Computed values

DFT (PBEsol) gives a sheet of HfTi2Se6 (-1.2% uniaxial strain in its plane, at right angles to a shortest lattice vector) an energy relative to the unstrained cell of 1.215 meV/atom and a uniaxial stress, positive in tension of -0.779 N/m.
PBE+D3 gives cubic cadmium(II) fluoride (+2.4% biaxial strain in the (111) plane, other dimensions held) an energy relative to the unstrained cell of 9.805 meV/atom and a mean in-plane stress, positive in tension of 4.487 GPa.
DFT-LDA gives a nanosheet of bismuth oxide iodide (BiOI) (+2% uniaxial strain along a shortest lattice vector) an energy relative to the unstrained cell of 2.578 meV/atom and a uniaxial stress, positive in tension of 1.579 N/m.
MACE-MPA-0 (machine-learned potential) predicts that cubic Mn3AlC (space group #221) (-2.4% uniaxial strain along [110]) has an energy relative to the unstrained cell of 5.047 meV/atom and a uniaxial stress, positive in tension of -5.979 GPa.
rev-vdW-DF2 predicts that rhombohedral arsenic(III) iodide (AsI3) (space group #148) (+1% uniaxial strain along [1-100]) has an energy relative to the unstrained cell of 0.313 meV/atom and a uniaxial stress, positive in tension of 0.302 GPa.
rev-vdW-DF2 predicts that ZrWS2 (space group Pmm2) (-3% uniaxial strain along [010]) (remark: doubtful) has an energy relative to the unstrained cell of 11.49 meV/atom.
Stillinger-Weber (force field) predicts that trigonal ordered HgS0.25Se0.75 (space group #156) (-2.4% biaxial strain in the (0001) plane) has an energy relative to the unstrained cell of 9.373 meV/atom and a mean in-plane stress, positive in tension of -2.333 GPa.
DFT (PBEsol) gives orthorhombic ordered Sn0.5Ge0.5O2 (space group #31) (+4.5% uniaxial strain along [100]) (remark: doubtful) an energy relative to the unstrained cell of 18.99 meV/atom.
DFT (PBEsol) gives rhombohedral In6AlP4As3 (space group #160) (+1% uniaxial strain along [0001]) an energy relative to the unstrained cell of 0.825 meV/atom and a uniaxial stress, positive in tension of 1.036 GPa.
PET-MAD-S 1.6+D3(BJ) (machine-learned potential) gives orthorhombic ordered Ge0.5Si0.5O2 (space group #65) (+1.5% uniaxial strain along [100]) an energy relative to the unstrained cell of 2.903 meV/atom and a uniaxial stress, positive in tension of 7.149 GPa.
MACE-MPA-0 (machine-learned potential) predicts that orthorhombic TiWSi4 (space group #38) (-1.2% uniaxial strain along [001]) (remark: doubtful: it relaxed to a cell whose proportions differ from the given one's by over 8%) has an energy relative to the unstrained cell of 0.745 meV/atom and a uniaxial stress, positive in tension of -1.428 GPa.
PET-OMat-S (machine-learned potential) gives monoclinic CoNiGeSi (space group #4) (+2.4% uniaxial strain along [100]) an energy relative to the unstrained cell of 3.048 meV/atom and a uniaxial stress, positive in tension of 3.255 GPa.
PET-MAD-S 1.6 (machine-learned potential) gives Pb3S2Se (space group P-3m1) (+1.6% biaxial strain in the (0001) plane) an energy relative to the unstrained cell of 2.862 meV/atom and a mean in-plane stress, positive in tension of 1.045 GPa.
EAM (force field) predicts that cubic Fe5Mo3 (space group #229) (+3.6% biaxial strain in the (111) plane, other dimensions held) has an energy relative to the unstrained cell of 47.28 meV/atom and a mean in-plane stress, positive in tension of 14.96 GPa.
DFT (PBEsol) predicts that tetragonal barium peroxide (space group #139) (+1.6% biaxial strain in the (100) plane) has an energy relative to the unstrained cell of 2.983 meV/atom and a mean in-plane stress, positive in tension of 2.088 GPa.
DFT (PBE) predicts that CsK2ScV2O8 (space group P-3m1) (-3% uniaxial strain along [11-20], other dimensions held) has an energy relative to the unstrained cell of 6.554 meV/atom and a uniaxial stress, positive in tension of -4.038 GPa.
PET-OMat-S (machine-learned potential) predicts that ZrNbCN (space group P4/mmm) (+1.2% biaxial strain in the (001) plane) has an energy relative to the unstrained cell of 6.306 meV/atom and a mean in-plane stress, positive in tension of 6.903 GPa.
PET-OMat-S (machine-learned potential) predicts that orthorhombic TiW2NbSi4 (space group #25) (+2.4% uniaxial strain along [100]) has an energy relative to the unstrained cell of 1.527 meV/atom and a uniaxial stress, positive in tension of 1.178 GPa.
BLYP gives L11 PtCu (+1% biaxial strain in the (0001) plane) (remark: doubtful) an energy relative to the unstrained cell of 2.209 meV/atom.
r2SCAN+D3(BJ) predicts that SbSeI (space group Pnma) (+1% uniaxial strain along [100], other dimensions held) (remark: doubtful: it includes the strain energy of another functional's geometry) has an energy relative to the unstrained cell of -1.839 meV/atom.
PET-MAD-S 1.6 (machine-learned potential) gives trigonal Ag2CuIn (space group #156) (-0.75% biaxial strain in the (0001) plane) an energy relative to the unstrained cell of 0.699 meV/atom and a mean in-plane stress, positive in tension of -0.878 GPa.
PET-MAD-S 1.6 (machine-learned potential) predicts that monoclinic NiCu4 (space group #12) (+1% biaxial strain in the (100) plane) has an energy relative to the unstrained cell of 1.571 meV/atom and a mean in-plane stress, positive in tension of 2.251 GPa.
DFT (PBE) gives beta-quartz silicon dioxide (+1.5% shear strain between [11-20] and [1-100]) an energy relative to the unstrained cell of 0.547 meV/atom and a shear stress of 0.832 GPa.
PET-OMat-S (machine-learned potential) predicts that monoclinic Nb3WO8 (space group #12) (-2.25% biaxial strain in the (001) plane, other dimensions held) has an energy relative to the unstrained cell of 18.65 meV/atom and a mean in-plane stress, positive in tension of -10.75 GPa.
PET-OMAD-S (machine-learned potential) predicts that trigonal InAl2Sb3 (space group #156) (+1.5% uniaxial strain along [1-100], other dimensions held) has an energy relative to the unstrained cell of 1.828 meV/atom and a uniaxial stress, positive in tension of 1.228 GPa.
DFT (PBEsol) gives Pb2HfTiO6 (space group Fm-3m) (-1.2% uniaxial strain along [110]) an energy relative to the unstrained cell of 0.817 meV/atom and a uniaxial stress, positive in tension of -1.948 GPa.
DFT (PBE) predicts that tetragonal Sr2HfZrO6 (space group #87) (-1.5% biaxial strain in the (001) plane) has an energy relative to the unstrained cell of 6.076 meV/atom and a mean in-plane stress, positive in tension of -4.463 GPa.
DFT (PBE) gives orthorhombic Sr2PdO3 (space group #71) (+3.6% biaxial strain in the (001) plane, other dimensions held) an energy relative to the unstrained cell of 25.41 meV/atom and a mean in-plane stress, positive in tension of 6.806 GPa.
SevenNet-0+D3(BJ) (machine-learned potential) gives orthorhombic ruthenium sesquisilicide (Ru2Si3) (space group #60) (+5.4% shear strain between [001] and [100]) an energy relative to the unstrained cell of 7.673 meV/atom and a shear stress of 3.323 GPa.
Stillinger-Weber (force field) predicts that ZnSe (space group R3m) (+1.5% biaxial strain in the (0001) plane) has an energy relative to the unstrained cell of 3.666 meV/atom and a mean in-plane stress, positive in tension of 1.752 GPa.
GFN1-xTB (tight binding) gives In8P3As5 (space group Pm) (-1% biaxial strain in the (001) plane) an energy relative to the unstrained cell of 1.595 meV/atom and a mean in-plane stress, positive in tension of -0.938 GPa.
DFT (PBEsol) gives Ga3AlN2P2 (space group Cmm2) (+1.2% biaxial strain in the (001) plane) an energy relative to the unstrained cell of 2.316 meV/atom and a mean in-plane stress, positive in tension of 2.052 GPa.